Computed values

[HSE06 hybrid DFT] zinc-blende Si0.5Ge0.5, interstitial Cr (Cr_i), ordered phase of the alloy, minimum-energy defect configuration at each q (remark: not checked against measurements): hydrostatic strain-induced shift in formation energy for charge state q = +1 at ΔV/V = -1.5%, with E_F at the valence band maximum = 93 meV, hydrostatic strain-induced shift in formation energy for charge state q = +1 at ΔV/V = +1.5%, with E_F at the valence band maximum = -89 meV, strain-induced shift in formation energy under -2% in-plane biaxial strain on (001), q = +1, E_F = E_VBM = 258 meV, strain-induced shift in formation energy under +2% in-plane biaxial strain on (001), q = +1, E_F = E_VBM = 19 meV, strain-induced shift in formation energy for charge state q = +1 with E_F at the valence band maximum, uniaxial stress along [110], ε = -1% = 108 meV, strain-induced shift in formation energy for charge state q = +1 with E_F at the valence band maximum, uniaxial stress along [110], ε = +1% = 4 meV
[rev-vdW-DF2//r2SCAN+rVV10] a-Si3N4 surface bearing 4.3 NH2 groups and 4.3 NH groups per nm², (cyclopentadienyl)trimethoxohafnium adsorbed on a full inhibitor layer of acetylacetone (enol) (bound by Hacac + NH2* → C5H7O2* + NH3; 3.4 per nm²), less one molecule per cell,, in-plane cell area 1.16 nm² (remark: not checked against measurements; one patch of a glass that a learned potential made; the slab has a lower form): adsorption energy for molecular (undissociated) adsorption, negative if favourable = -0.68 eV
[transition-state theory on ωB97M-V//r2SCAN+rVV10] amorphous SiO2 with 4.1×10¹⁴ OH/cm², reaction OH* + Hacac → acac* + H2O (Hacac = acetylacetone (enol)), A = 1.45 nm², P = 10 Pa (remark: r2SCAN+rVV10 missed its lab check on sticking probabilities; a higher saddle may lie on the way; one patch of a glass that a learned potential made; the slab has a lower form): activation energy for reaction out of the adsorbed state from the Arrhenius equation at 250 °C = 1.41 eV, log10 of the rate constant from the adsorbed state in s⁻¹ at 250 °C = -1.8, log10(k_rev/s⁻¹) at 250 °C = 8.4, log10 of the reaction probability per surface collision at 250 °C = -9.7
[r2SCAN meta-GGA] F on O's site in amorphous In-Zn oxide (In:Zn = 1:2), mean over sites, Fermi level at the conduction band minimum, against ½F2 and ½O2 (remark: a learned potential made the glass; not checked against measurements; the sites that gave a value needn't be typical; some sites trap no further electrons; some of its traps are shallow in r2SCAN, and may ionise in a larger cell): E_f (q = -1) = 0.82 eV
[r2SCAN on HSE06 geometries] monoclinic IGZO (No. 10), Ga-site Si complexed with a vacancy on the Zn sublattice (Si_Ga–V_Zn), Ga and Zn ordered in rows, charge 0, spin 1/2, about C1 symmetry, nucleus: Ga with 4 O at 1.83 to 1.88 Å, 2.45 Å from the atom with the most spin (remark: this charge is never the stable one): C_Q(⁶⁹Ga) = -16.9 MHz, local spin population from Voronoi analysis = -0.005 electrons
[harmonic transition-state theory on optB88-vdW//rev-vdW-DF2] CCHO(a) → CCO(a) + H(a) on the Ir(211) facet (remark: the same calculation in rev-vdW-DF2 missed its lab check on barriers): log₁₀ of the forward rate constant k_f (s⁻¹) at 200 °C = 7.2, log₁₀ of the forward rate constant k_f (s⁻¹) at 300 °C = 8.4, log₁₀ of the forward rate constant k_f (s⁻¹) at 400 °C = 9.3, lg(k_rev/s⁻¹) at 300 °C, site-normalised, unit coverages = 5.4
[r2SCAN with semicore states] In-Ga-Zn oxide (amorphous, 1:2:1 metal atomic ratio), O atom (bonded to 1 In, 1 Ga and 2 Zn at 1.91 to 2.27 Å), non-defective cell, melt-quench realization 3 (remark: such values missed their lab check; a learned potential made the glass): C_Q (e²qQ/h) of ¹⁷O = 3.58 MHz
[ωB97M-V/C-PCM//B3LYP-D4] combined attack of HF and H3O⁺ in water that cleaves the Ge–N bond of the oxidized germanium nitride surface model Ge(OH)3-NH2, reactants plus 3 explicit H2O, preformed etchant complex conc. 1 M, associative mechanism (remark: this method missed its lab check): effective activation Gibbs energy at 25 °C (maximum rise above the lowest preceding minimum, reactants included) = 57.6 kJ/mol, per-bond log10 TST rate (rate in s⁻¹) for 1 M preassociated etchant at T = 25 °C = 2.7